## BaCaSn(010) (Pnma, No. 62), 10.5-Å-thick slab
HISS results
E_vac − E_VBM: 3.10 eV

## Ge₃SiC(010) (Cm, No. 8), 7.3-Å-thick slab
MS-B86bl results
E_vac − E_VBM: 4.72 eV